According to HSE06 hybrid DFT, a Si dangling bond (backed by two O and one Si) with P in place of the Si near the interface of SiO2 on Si(110) (z = 1.4 Å into amorphous SiO2, with z = 0 at interface 1) (remark: one site in one model; one charge is only metastable; this method missed its lab check) has a +1/0 CTL with respect to the VBM of Si of -0.35 eV.
According to HISS, interstitial H near the interface of HfO2/SiO2 on Si(001) (0.2 Å into the amorphous SiO2 from interface 1, the upper (001) face of Si against SiO2, bonded to 2 Si at charge +1, bonded to 1 Si at charge -1) (remark: one site in one model; a metastable level in HSE06; its depth differs with its charge; the same calculation in HSE06 missed its lab check) has a +1/0 CTL with respect to the VBM of Si of 0.93 eV.